lithium aluminum disulfide in Pna21, wavelength: 1064 by at 1064 nm, r2SCAN carried to HSE06's gap by Miller's rule => phase-matched effective d at 1064 nm in the best direction 0.00 pm/V, phase-matched d²/n³ at 1064 nm 0.00 pm²/V², powder's d at 1064 nm 1.56 pm/V, largest d for like polarisations at 1064 nm 1.95 pm/V